DFT-r2SCAN run on H_i near the SiO2/Al0.25Ga0.75N interface, both polar faces of Al0.25Ga0.75N, 4.8 Å into the Al0.25Ga0.75N from interface 2, the N face, (000-1), of Al0.25Ga0.75N against SiO2, bonded to 1 N at charge +1, bonded to 3 Al at charge -1 (remark: one site in one model; shallow levels aren't counted) finished: energetically favoured charge state with EF at the top of the Al0.25Ga0.75N valence band = 1 e, q(EF = E_CBM), Al0.25Ga0.75N = -1 e
HISS run on O substituting for N near the interface of Al2O3 on Al0.25Ga0.75N(0001), 3.6 Å into the Al0.25Ga0.75N from interface 1, the Ga face, (0001), of Al0.25Ga0.75N against Al2O3 (remark: one site in one model; shallow levels aren't counted) finished: energetically favoured charge state with EF at the top of the Al0.25Ga0.75N valence band = 1 e, q(EF = E_CBM), Al0.25Ga0.75N = -1 e